Within r2SCAN+rVV10, the reaction O-H* + CoCp(CO)2 → O-Co(CO)2* + CpH (CoCp(CO)2 = dicarbonyl(cyclopentadienyl)cobalt) on amorphous HfO2 with 6.7 OH/nm² (slab cell with a surface area of 1.19 nm²) (remark: one patch of a glass that a learned potential made; other bonds change too) is found to have a length of the new Co-O bond in the product of 1.87 Å.

The reaction Mo(CO)6 → Mo(CO)5* + CO* at a full inhibitor layer of pivalic acid (bound by tBuCOOH → C5H9O2* + ½ H2; 3.9 per nm²), less one molecule per cell, on bare TiN(100) (1.78 nm² cell, gas at 10 Pa) was studied in transition-state theory on r2SCAN+rVV10 (remark: not checked against measurements; its electronic state is in doubt; with estimated vibrations), where its log10 of the net rate per site in s⁻¹, ignoring competing reactions (150 °C) equals -28.3, its log10 of the net rate per site in s⁻¹, ignoring competing reactions (250 °C) equals -23.3 and its log10 of the net rate per site in s⁻¹, ignoring competing reactions (350 °C) equals -19.8.

Within optB88-vdW//r2SCAN+rVV10, the reaction [C9H17N2]* + Ru(tmm)(CO)3 → [C9H17N2]Ru(tmm)(CO)2* + CO (Ru(tmm)(CO)3 = tricarbonyl(trimethylenemethane)ruthenium) at a full inhibitor layer of 1,3-diisopropylimidazol-2-ylidene (bound by IiPr + H* → C9H17N2*; 0.7 per nm²) on methylated amorphous SiO2 (a model of SiOCH), with 2.8 Si-CH3 and 1.4 OH per nm² (1.45 nm² cell) (remark: not checked against measurements; a product has no bond to the surface, and might desorb; one patch of a glass that a learned potential made; the slab may have a lower form) is found to have a reaction energy (from the separated reactants to the adsorbed products) of 1.43 eV.

Within rev-vdW-DF2//r2SCAN+rVV10, the reaction AlMe3 → AlMe2* + Me* (AlMe3 = trimethylaluminium) at a full inhibitor layer of butanethiol (bound by BuSH → C4H9S* + ½ H2; 6.1 per nm²), less one molecule per cell, on W(110) (clean surface) (slab cell with a surface area of 1.48 nm²) (remark: not checked against measurements; the inhibitors move aside, over an unknown barrier; the reference layer relaxed to a lower form) is found to have a reaction energy (from the separated reactants to the adsorbed products) of -1.00 eV.

The reaction [C7H5O2]* + Ru(EtCp)2 → EtCp* + [C7H5O2]Ru(EtCp)* (Ru(EtCp)2 = bis(ethylcyclopentadienyl)ruthenium) at a full inhibitor layer of benzoic acid (bound by PhCOOH → C7H5O2* + ½ H2; 1.9 per nm²) on Ru(0001) (clean surface) (1.57 nm² supercell, gas pressure 10 Pa) was studied in transition-state theory on optB88-vdW//r2SCAN+rVV10 (remark: not checked against measurements; from a constrained structure, not a true saddle; its electronic state is in doubt; with estimated vibrations), where its log10 of the rate constant of the reaction from the adsorbed state in s⁻¹ (250 °C) equals -27.4.